Simulation summary

Compound  Space group  Case  expt.  Method  Result
Sr4Lu6O13  C2/m, monoclinic  -  -  r2SCANh  atomic volume 14.3 Å³ per atom
Cs3MoO3  R-3  compare: mixture  -  LDA against the same mixture  LDA decomposition energy (compound minus competing-phase mixture) -26 meV per atom
iron palladium  Pmmm, orthorhombic  -  FePd (CuAu (L1_0) type, ordered, P4/mmm): ordered moment 2.9 μB (for Fe, extrapolated to 0 K, neutron diffraction and magnetization); FePd (P4/mmm): saturation magnetisation 1.382 T  r2SCAN  largest local moment 3.54 μ_B; magnetic polarization J 1.45 T; Fermi-level spin polarization magnitude 69 %; lowest energy among non-FM spin configurations, referenced to FM 30 meV per magnetic atom
Y2GaGe2  P4/mbm, tetragonal  -  -  r2SCAN  formation energy from the elements -0.79 eV atom⁻¹
FrCuCl3  C222_1, orthorhombic  -  -  r2SCAN+rVV10  formation energy from the elements -1.43 eV atom⁻¹
LiCrO(AsO4)  Pc, monoclinic  -  -  r2SCAN+U  formation energy from the elements -1.80 eV atom⁻¹
Al3PS3  Pc  -  -  r2SCAN+rVV10  atomic volume 21.2 Å³ per atom
K2MnF6  Fm-3m  -  -  PBE  largest local moment 2.38 μ_B; magnetic polarization J 0.00 T; lowest energy among non-FM spin configurations, referenced to FM -1 meV per magnetic atom